Crystal, Space group, System, Method, Remark, Electron band mass [mₑ]
Ba2SnTe3, C2/c, -, DFT-LDA, doubtful, 0.51
ordered Hg0.5Zn0.5O, R-3m, -2.4% biaxial strain in the (10-10) plane, HSE06 hybrid DFT, doubtful: a label or description may not fit the structure that was computed, 0.40